crystal	symmetry	case	method	sub-direct-gap refractive index at 589 nm calculated with the HSE06 hybrid functional	refractive-index anisotropy Δn at 589 nm from the HSE06 electronic structure (when below the direct energy gap)
(C₅H₆N₅)₂Cl₂·H₂O	P2/c	wavelength: 589	HSE06 with independent particles, at 589 nm	1.78	0.287